DFT results

Np2N (P-3m1) by DFT (r2SCAN) => net spin moment 0.00 μ_B/atom
FrGdPo2 (No. 166) by r2SCAN+rVV10 => effective mass of holes in the a–b plane 0.39 m0, hole effective mass along c 3.1 m0
Pd12Pt5Au (C2/m) by DFT (r2SCAN) => saturation magnetic polarisation J_s 0.29 T, spin polarization at E_F -48 %
Pd8CuP2 (C2/m) by DFT (r2SCAN) => interband part of Im ε(ω) at a photon energy of 0.5 eV 75, interband part of Im ε(ω) at a photon energy of 0.75 eV 47, interband part of Im ε(ω) at a photon energy of 1 eV 35, interband part of Im ε(ω) at a photon energy of 1.25 eV 27, interband part of Im ε(ω) at a photon energy of 1.5 eV 24, interband part of Im ε(ω) at a photon energy of 2 eV 18
HfPt7 (I4/mmm) by DFT (r2SCAN) => modulus of rigidity 77.4 GPa, elastic modulus (E) 211 GPa, Poisson's ratio σ 0.36, calculated density 20.4 g cm⁻³, K 252 GPa, A_U 0.76
double perovskite Cs2AgAsCl6 by r2SCAN+rVV10 => energy offset between the first and second valence bands 0.94 eV
MgIrIn (No. 70) by DFT (r2SCAN) => V/N 19.4 Å³ per atom
CsTlInCl3 (C2/m) by r2SCAN+rVV10 => energy offset between the first and second valence bands 1.37 eV
Sr2CoScPO3 (P4/nmm) by DFT (r2SCAN) => ⟨q_Bader⟩(Sr) 1.55 e, ⟨q_Bader⟩(Co) 0.15 e, ⟨q_Bader⟩(Sc) 1.99 e, ⟨q_Bader⟩(P) -0.88 e, ⟨q_Bader⟩(O) -1.45 e
C16H20MnN2O18 (No. 2) by r2SCAN+SOC => MAE/V 0.0038 MJ/m³, MCA energy 0.012 meV per magnetic atom, spin magnetisation 0.11 T
CsCuSb2Cl8 (P-1) by r2SCAN+rVV10 => magnitude of C_Q(Cu) 45.9 MHz, Cu NQR frequency ν_NQR (highest line) 23.5 MHz, V_zz at the Sb nucleus -21.8 ×10²¹ V/m², electric field gradient asymmetry η at the antimony nucleus 0.52, magnitude of C_Q(Sb) 287 MHz, Sb NQR frequency ν_NQR (highest line) 82.1 MHz
CaSb6S8I4 (No. 2), Sb-121 Mossbauer data by r2SCAN+rVV10 => ⟨δ⟩ relative to InSb -5.77 mm/s
ScTi5 (No. 189) by DFT (r2SCAN) => number of electrons in occupied 3d states per Sc atom 2.0, occupied Sc 3d band centre relative to E_F -1.30 eV, number of electrons in occupied 3d states per Ti atom 2.9, occupied Ti 3d band centre relative to E_F -1.17 eV
CsEuPSe4 (No. 11) by r2SCAN+rVV10 => nearest-neighbour P–Se distance 2.19 angstrom, nearest-neighbour Eu–Se distance 3.07 angstrom, nearest-neighbour Cs–Se distance 3.57 angstrom
LaNiZn (No. 12) by DFT (r2SCAN) => reflectance (λ = 450 nm) 52 %, reflectance (λ = 550 nm) 53 %, reflectance (λ = 633 nm) 59 %, reflectance (λ = 650 nm) 60 %
Ca2RhGa (No. 160) by r2SCAN+rVV10 => Re ε_r at 633 nm wavelength -5.3, imaginary part of the dielectric function at 633 nm 9.1
ZrMoC2 (No. 166) by DFT (r2SCAN) => nearest-neighbour Mo–C distance 2.21 angstrom, nearest-neighbour Zr–C distance 2.30 angstrom
KAgCO3 (No. 54) by r2SCAN shifted to the HSE06 gap => refractive index along the a axis at 589 nm 1.82, b-axis refractive index at 589 nm 1.89, n_c(589 nm) 1.85
C2H3N3O4SZn (No. 2) by r2SCAN+rVV10 => number of electrons in occupied 3d states per Zn atom 10, occupied Zn 3d band center relative to the valence band maximum -4.09 eV, number of electrons in occupied 2p states per C atom 2.5, occupied C 2p band center relative to the valence band maximum -5.40 eV, number of electrons in occupied 2p states per O atom 5.0, occupied O 2p band center relative to the valence band maximum -2.75 eV
VPdAl2 (P4/mmm) by DFT (r2SCAN) => net spin moment 0.00 μ_B/atom
Fr2MnI6 (Fm-3m) by r2SCAN+U+rVV10 => Mn 3d projected DOS at the Fermi level (states/eV per Mn atom) 0.13, I 5p projected DOS at the Fermi level (states/eV per I atom) 0.81
LaIrAl4 (Cmcm) by DFT (r2SCAN) => ħω_p 4.32 eV, root-mean-square Fermi velocity 6.47 ×10⁵ m/s, ρλ 18.1 ×10⁻¹⁶ Ω m², plasma frequency along the direction where it is lowest 2.47 eV, ħω_p (max) 5.43 eV, electrical resistivity times electron mean free path (ρ·λ) for transport along the best axis 11.2 ×10⁻¹⁶ Ω m²
Cs3PuNb2O8 (No. 164) by r2SCAN+U => number of electrons in occupied 4d states per Nb atom 2.8, occupied Nb 4d band center relative to the valence band maximum -4.94 eV, number of electrons in occupied 2p states per O atom 4.9, occupied O 2p band center relative to the valence band maximum -3.84 eV
Nb2VPd (No. 123) by DFT (r2SCAN) => V/N 16.1 Å³ per atom